DFT results

crystal, space group, method, result
YRhSn, Pnma, r²SCAN, average QTAIM charge of Y 1.68 e; average QTAIM charge of Rh -1.31 e; average QTAIM charge of Sn -0.37 e
Ag5Ga4, "Immm, No. 71", r²SCAN, average QTAIM charge of Ag -0.11 e; average QTAIM charge of Ga 0.14 e
FeZn2Zr3, "P4/mmm, No. 123", r²SCAN, average QTAIM charge of Zr 1.18 e; average QTAIM charge of Fe -1.33 e; average QTAIM charge of Zn -1.10 e
Ba6Sb2PN, P21/c, r²SCAN+rVV10, average QTAIM charge of Ba 1.26 e; average QTAIM charge of Sb -1.89 e; average QTAIM charge of P -1.90 e; average QTAIM charge of N -1.90 e
Tb6Al3Si, I4/mcm, r²SCAN, average QTAIM charge of Tb 1.22 e; average QTAIM charge of Al -1.75 e; average QTAIM charge of Si -2.05 e
La8PdGe5, I-4, r²SCAN, average QTAIM charge of La 1.38 e; average QTAIM charge of Pd -1.66 e; average QTAIM charge of Ge -1.87 e
Pt8SiZn2, "C2/m, No. 12", r²SCAN, average QTAIM charge of Pt -0.41 e; average QTAIM charge of Zn 0.71 e; average QTAIM charge of Si 1.90 e
Ti2Fe3Si4, Cmce, r²SCAN, average QTAIM charge of Ti 1.40 e; average QTAIM charge of Fe -0.53 e; average QTAIM charge of Si -0.31 e
Ba4GaSi3, "Pmm2, No. 25", r²SCAN, average QTAIM charge of Ba 1.12 e; average QTAIM charge of Ga -0.89 e; average QTAIM charge of Si -1.20 e
AlCu2InPt2Ti2, "P-4m2, No. 115", r²SCAN, average QTAIM charge of Ti 1.49 e; average QTAIM charge of Pt -2.17 e; average QTAIM charge of Cu -0.41 e; average QTAIM charge of In 0.34 e; average QTAIM charge of Al 1.87 e
C23H15NO, "P-1, No. 2", r²SCAN+rVV10, average QTAIM charge of C 0.06 e; average QTAIM charge of H 0.07 e; average QTAIM charge of O -1.18 e; average QTAIM charge of N -1.22 e
epsilon-NTa, "P-62m, No. 189", r²SCAN, average QTAIM charge of Ta 1.73 e; average QTAIM charge of N -1.73 e
B2CaS6Sn, "R-3, No. 148", r²SCAN, average QTAIM charge of Ca 1.57 e; average QTAIM charge of Sn 1.71 e; average QTAIM charge of B 1.80 e; average QTAIM charge of S -1.15 e
Ir6Sb3SiSr, "P-6m2, No. 187", r²SCAN, average QTAIM charge of Sr 1.36 e; average QTAIM charge of Ir -0.70 e; average QTAIM charge of Si 1.50 e; average QTAIM charge of Sb 0.44 e
BiCo2GaS6, "P21/m, No. 11", r²SCAN, average QTAIM charge of Bi 1.30 e; average QTAIM charge of Co 0.83 e; average QTAIM charge of Ga 1.30 e; average QTAIM charge of S -0.71 e
Nb3ReTa4, "P4/mmm, No. 123", r²SCAN, average QTAIM charge of Ta 0.24 e; average QTAIM charge of Nb 0.12 e; average QTAIM charge of Re -1.30 e